Computed values

With DFT (PBE), we obtain for D022 VAl$_{3}$ a lowest zone-center optical phonon frequency (negative if imaginary) of 214.6 1/cm.

Calculations on ordered Mg$_{0.5}$Zn$_{0.5}$O (I4$_{1}$/amd) with SevenNet-0 (machine-learned potential) yield a cell volume per atom of 9.9 Å3/atom.

With SevenNet-0 (machine-learned potential), we obtain for NaAu$_{2}$ (Fd$\bar{3}$m) (remark: without LO-TO splitting) a maximum zone-center phonon frequency (no LO-TO splitting) of 191 1/cm.

Calculations on Mo$_{2}$AsB (P$\bar{6}$m2) (in the unit cell of Mo$_{2}$AsP) with DFT (r2SCAN) yield a density of states within about 0.2 eV of the Fermi energy of 0.463 states/eV per atom and a mean Fermi velocity ⟨v$_{F}$⟩ of 3.925 10⁵ m/s.